Simulation summary

[r²SCAN ΔSCF] beta-Ga2O3 in C2/m, Pb on Ga's site, charge -1, on the Ga site with 6 O at 1.94 to 2.07 Å, atom: Pb with 6 O at 2.28 to 2.47 Å, part of the defect (remark: such values missed their lab check, which had only other elements; the frozen core may make Pb's shifts too large): Pb 4f binding energy minus that of lead substituting for gallium in charge state +1 = -2.19 eV, initial-state component of the Pb 4f XPS chemical shift, referenced to lead substituting for gallium in the +1 charge state = -2.23 eV, final-state relaxation contribution to the Pb 4f BE shift (reference: Pb on the Ga sublattice at charge +1) = 0.04 eV